Calculated properties

Crystal & Space group & Case & Method & Remark & Result \\
\hline
non-crystalline In-Zn oxide of metal composition In:Zn = 1:1 & - & O atom (bonded to 3 In and 1 Zn; 3.78 Å from the defect) at interstitial H (charge -1; as H on metal; nearest metals In at 1.8 Å, In at 2.0 Å, In at 2.9 Å, In at 2.9 Å and In at 3.0 Å) & HSE06 on r2SCAN geometries & such values missed their lab check; a learned potential made the glass; usually not the lowest form at this charge & quadrupole coupling C_Q of ¹⁷O 2.46 MHz \\
wurtzite gallium mononitride & - & complex of a B dopant on a Ga site and the N self-interstitial, charge 0, spin 1/2, about Cs symmetry, nucleus: N with 1 N at 1.35 Å, 1 B at 1.50 Å and 1 Ga at 2.17 Å, part of the defect and with the most spin & DD-PBE0 on HSE06 geometries & - & isotropic ¹⁴N hyperfine coupling a 23.8 MHz; axial ¹⁴N hyperfine coupling b (A∥ = a + 2b) 32.5 MHz; quadrupole coupling eQVzz/h of ¹⁴N -4.45 MHz; net spin on the atom (in its Voronoi cell) 0.603 electrons \\
the gas-phase dissociative ionization e⁻ + GeH3(iBu) → GeH3⁺ + iBu + 2 e⁻ & - & - & B2GP-PLYP-D3(BJ)//ωB97X-D3(BJ) & not checked against measurements & thermochemical threshold energy at 0 K 11.10 eV \\
reaction Ru(dmbd)(CO)3(g) + H2(g) → Ru(s) + 3 C2H4(g) + 3 CO(g) & - & dmbd: 2,3-dimethylbutadiene & ωB97M(2) with measured sublimation enthalpies & the same calculation in ωB97M-V missed its lab check & reaction enthalpy at 298 K 3.52 eV \\
4H-carborundum & - & complex of a Cl dopant on a C site and a C monovacancy, 4H polytype, charge +2, spin 1/2, on the quasi-cubic site of C and the quasi-cubic site of C, about C1 symmetry, nucleus: Si with 3 C at 1.87 to 1.91 Å and 1 Si at 2.62 Å, 3.2 Å from the atom with the most spin & PBEsol on HSE06 geometries & - & net spin on the atom (in its Voronoi cell) 0.164 electrons \\
an extra Ba atom in organosilicate glass (SiCOH) with one methyl group to each Si & - & charge +2, Fermi level at mid-gap, mean over cells' lowest sites & r2SCAN+rVV10 on r2SCAN geometries & not checked against measurements; the glass is a bond-switching model & solution energy (against bulk Ba) -1.39 eV; solution energy (against a free Ba atom) -3.58 eV \\
the gas-phase reaction Ru(C2H5)Cp(CO)2 → Ru(C2H5)Cp(CO) + CO & - & - & a collision-limit estimate on ωB97M(2)//PBE0-D3(BJ) with Lindemann falloff & not checked against measurements; the bound may be far too high & log10 of an upper bound on the rate constant in s⁻¹ (300 °C, in 100 Pa of N2) 4.7 \\
monoclinic hafnium(IV) oxide & P2$_1$/c & Si dopant on a Hf site, charge +1, spin 1/2, about C1 symmetry, nucleus: O with 3 Hf at 2.07 to 2.15 Å, 4.2 Å from the atom with the most spin & DFT-HSE06 & - & principal ¹⁷O hyperfine value (smallest in size) -2.00 MHz; principal ¹⁷O hyperfine value (middle in size) -2.09 MHz; principal ¹⁷O hyperfine value (largest in size) -8.36 MHz; core-polarization part of the isotropic ¹⁷O hyperfine coupling 1.53 MHz \\
ruthenium monoaluminide(110) & Pm$\bar{3}$m & without surface reconstruction & r2SCAN+rVV10 on rescaled PBEsol geometries & not checked against measurements & surface energy 2.71 J/m2 \\
the aqueous conversion of [Hf(C2H3O2)(OH)3(H2O)2] (distorted octahedral, singlet, ligand bound by 1 carboxyl O) to [Hf(C2H3O2)(OH)3(H2O)] (octahedral, singlet, ligand bound by 2 carboxyl O) & - & balanced by liquid water; ligand, in any protonation state: acetate & r2SCAN-D4/SMD//B3LYP-D4 with no outer waters & not checked against measurements & standard Gibbs energy change at 25 °C 5.5 kJ/mol \\
monoclinic gallium sesquioxide & - & Se dopant on an O site, O site (3 × Ga, 1.84–1.94 Å), q = 0 & DFT-r2SCAN & - & Bader charge of O (mean over 4 atoms 3.2 Å from the defect's centre) -1.29 e \\
nickel monoaluminide & Pm$\bar{3}$m & vacancy-mediated Fe diffusion, on the Al sublattice, in a pair with one Al vacancy & RPBE on r2SCAN geometries & not checked against measurements; activation energies built on it missed their lab check & migration barrier (in all three dimensions) 1.99 eV; top of the highest hop in which the guest moves (above the lowest guest-vacancy pair) 1.99 eV \\
cyclic CH(O)CH$_2$CHCHCHCH adsorbed on the Mo(110) surface & - & - & r2SCAN+rVV10//rev-vdW-DF2 & the same calculation in rev-vdW-DF2 missed its lab check & formation energy (against H2O(g), CH4(g) and H2(g)) 3.99 eV \\
w-Al$_{0.75}$Sc$_{0.25}$N with 6.25% O on the anion sublattice and 2.08% compensating vacancies on the cation sublattice & - & (0001) film, biaxial strain ε = -3%, one Al$_{35}$Sc$_{12}$N$_{45}$O$_3$ quasirandom cell, no domain walls & DFT (LDA) & not checked against measurements & piezoelectric constant e33 1.47 C/m²; piezoelectric constant e31 -0.81 C/m²; piezoelectric constant e15 -0.51 C/m²; piezoelectric constant e31,f of a clamped film -1.44 C/m² \\
aqueous complex formation ([Ba(H$_2$O)$_9$]^2+ + H$_2$PO$_4$^- = [Ba(H$_2$PO$_4$)(H$_2$O)$_8$]^+ + H$_2$O) & - & ligand, in any protonation state: phosphate & r2SCAN-D4/SMD//B3LYP-D4 with no outer waters & the same calculation in ωB97M-V/SMD missed its lab check; the method's mean absolute error on like measurements is 8.8 log units & log10 of the binding constant at 25 °C 1.7 \\
the fifth transition state in the aqueous cleavage of the Si-N bond of Si(NHSiH3)2F-NHSiH3 (a cluster model of silicon nitride) by water (helped by H3PO4) & - & 3 further explicit waters, etchant at 1 mol/L, associative path; at this point: H transfer & B3LYP-D4/C-PCM & - & Si-N distance (bond to the leaving group) 1.963 Å; magnitude of the imaginary frequency 462 cm-1 \\
hydroxylated α-cristobalite SiO$_2$(101) (single silanols, 4.9 OH/nm²) & - & surface O atom (bonded to Si, and to Hf of the adsorbate; 0.4 Å below the adsorbate-free surface's top heavy atom) beside the adsorbed product of the step O-H* + Hf(NEtMe)4 → O-Hf(NEtMe)3* + HNEtMe, adsorbate coverage of 0.61 per nm² & r2SCAN ΔSCF on r2SCAN+rVV10 geometries & its lab check passed, but had no case like this; the product may have lower forms & core-level O 1s binding energy (from the vacuum level of the adsorbate-free surface, calibrated to one measured line) 536.33 eV; core-level O 1s binding-energy shift (relative to the substrate's own line) -1.64 eV; initial-state part of the O 1s shift (relative to the substrate's own line) -0.95 eV; final-state (screening) part of the O 1s shift (relative to the substrate's own line) -0.69 eV \\
In-Ga-Zn oxide (amorphous, 2:1:2 metal atomic ratio) & - & O atom (of a hydroxyl; neighbours Zn at 1.94 Å (which has 4 O), In at 2.06 Å (5 O); H at 0.979 Å; 0.98 Å from the defect) at interstitial H (charge +1; as a hydroxyl; nearest metals Zn at 2.5 Å, Zn at 2.5 Å, Zn at 2.5 Å, In at 2.6 Å and In at 2.7 Å) & LAK ΔSCF on r2SCAN geometries & a learned potential made the glass; the structure isn't a minimum in HSE06; without the cell's charged background, about 0.2 eV higher per unit of positive charge & core-level O 1s binding-energy shift (relative to its element's mean in the defect-free film) 0.90 eV \\
Ni3 cluster on H-terminated Si(111) (one H per top Si atom) & - & putative ground state, reactive adsorption included & r2SCAN+rVV10 & this method missed its lab check; it reacts with the surface, and a lower structure may well be missing & energy per atom relative to the bulk metal 0.89 eV; binding energy per atom against free atoms (positive if bound) 3.96 eV \\
amorphous In-Ga-Zn oxide (In:Ga:Zn = 3:1:1) & - & O atom (bonded to 3 In and 1 Ga; 3.78 Å from the defect) at an O vacancy holding one H (charge -1; as H on metal; the missing O was bonded to 2 In and 1 Zn; nearest metals In at 1.6 Å, In at 2.1 Å, In at 2.2 Å, Zn at 2.6 Å and Zn at 3.1 Å) & LAK on r2SCAN geometries & such values missed their lab check; a learned potential made the glass; it may ionize in a larger cell; metals trap two of the electrons, and in HSE06 such forms are almost never as stable as charge +1; the sign means little, as η is near 1 & quadrupole coupling C_Q of ¹⁷O -2.35 MHz \\
Ca$_4$Zr$_3$O$_{10}$ member of the Ruddlesden-Popper homologous series & - & P21/c, fully optimized at zero pressure, axes referred to the Ruddlesden-Popper aristotype, a ≤ b & DFT-PBEsol & the same calculation in r2SCAN+rVV10 missed its lab check; the Ruddlesden-Popper cell can't hold tilts that may lower it & soft-mode frequency along a 206 cm-1; soft-mode frequency along b 206 cm-1; soft-mode frequency along c 89 cm-1; soft-mode share of the ionic permittivity along a 0.12; soft-mode share of the ionic permittivity along b 0.12; soft-mode share of the ionic permittivity along c 0.13 \\
isolated Al⁰–Mo⁰ atom pair & - & for the lowest-energy unrestricted determinant found & scalar-relativistic r2SCAN & - & net number of unpaired spins (0.5 Å apart) 1; net number of unpaired spins (0.6 Å apart) 1; net number of unpaired spins (0.8 Å apart) 1; net number of unpaired spins (0.9 Å apart) 1; net number of unpaired spins (1 Å apart) 1; net number of unpaired spins (1.1 Å apart) 1 \\
wurtzite AlN with Zn on 16.7% of the cation sites and Zr on 16.7% of the cation sites & - & (0001) film at 0% biaxial strain, one quasi-random Al32Zn8Zr8N48 cell & r2SCAN+rVV10 & not checked against measurements & static permittivity perpendicular to c (at fixed strain) 10.07; static permittivity along c (at fixed strain) 13.80 \\
gaseous Ni(CNMe) & - & name: (methyl isocyanide)nickel & ωB97M-V//ωB97X-D3(BJ) & not checked against measurements; unsure, as CCSD(T) disagrees; the double hybrid and the other functionals disagree & vertical ionization energy 5.97 eV \\
gaseous WBr3 & - & name: tungsten tribromide & PBE0-D3(BJ)//ωB97X-D3(BJ) & not checked against measurements & vertical ionization energy 8.13 eV; vertical electron affinity 1.65 eV; adiabatic electron affinity 2.02 eV; anion vertical detachment energy 2.63 eV \\
isolated Mg⁰–Ta⁰ atom pair & - & head-on approach along the lowest potential curve found, at the stated c.m. energy & scalar-relativistic ωB97M-V & not checked against measurements & distance of closest approach (at 300 eV) 0.759 Å; distance of closest approach (at 1000 eV) 0.538 Å; distance of closest approach (at 3000 eV) 0.3713 Å \\
model native oxide of W: a-WO$_3$, 4.1 OH nm⁻² & - & reaction [C2H3O2]* + Ru(EtCp)2 → EtCp* + [C2H3O2]Ru(EtCp) (Ru(EtCp)2 = bis(ethylcyclopentadienyl)ruthenium) at a full inhibitor layer of acetic acid (bound by AcOH + OH* → C2H3O2* + H2O; 3.4 per nm²), less one molecule per cell,, A = 1.46 nm² per cell & HSE06-D3(BJ)//r2SCAN+rVV10 & not checked against measurements; its electronic state is in doubt; may be too low, as electrons probably enter the slab's coarsely sampled conduction band; one patch of a glass that a learned potential made & reaction energy (from the separated reactants to the separated products) 3.04 eV \\
carbon-bridged OSG (SiCOH) with bridging CH$_2$:O = 1:3 (model Si$_{32}$C$_{16}$O$_{48}$H$_{32}$) & - & one Cl2 molecule & PBE0-D3(BJ) on r2SCAN+rVV10 geometries & not checked against measurements; the glass is a bond-switching model; for the intact gas, which may also react with the glass & solution energy at the lowest site (from the free gas, negative if bound, median over 5 cells) -0.50 eV \\
In-Ga-Zn oxide (amorphous, 4:2:3 metal atomic ratio) & - & O atom (bonded to 2 In, 1 Ga and 1 Zn at 1.92 to 2.30 Å), melt-quench model no. 2, without defects & r2SCAN with semicore states & such values missed their lab check; a learned potential made the glass & quadrupole coupling C_Q of ¹⁷O -2.66 MHz \\
indium gallium zinc oxide & P2/m & complex of a Hf dopant on an In site and the O self-interstitial, Ga and Zn in ordered rows, defect charge 0, total spin 1/2, In site: mean In–O 2.19 Å (×6), approximate point group Cs & PBEsol on HSE06 geometries & this charge is never the stable one & net spin on all the Ga atoms 0.00 electrons; net spin on all the Hf atoms -0.01 electrons; net spin on all the In atoms 0.00 electrons; net spin on all the O atoms 1.01 electrons; net spin on all the Zn atoms 0.01 electrons \\
aqueous hydrolysis of the silicon–nitrogen bond by H2O in silicon nitride modeled as the Si(NHSiH$_3$)$_2$(NH$_2$)-NH$_2$ cluster & - & pure water, 3 explicit water molecules added, associative alternative to the lowest pathway identified & PBE0-D3(BJ)/SMD//B3LYP-D4 & this method missed its lab check; ωB97M-V's Si-N barriers are far below those from measured etch rates & Gibbs energy barrier at 25 °C (largest rise from the reactants or any minimum reached first) 74.8 kJ/mol \\
gaseous GaO & - & name: gallium monoxide & ωB97M-V//ωB97X-D3(BJ) & - & O 2p share of the orbital emptied by vertical ionization 89 %; Ga 4p share of the orbital emptied by vertical ionization 9 %; root-mean-square radius of the orbital emptied by vertical ionization 1.0 Å \\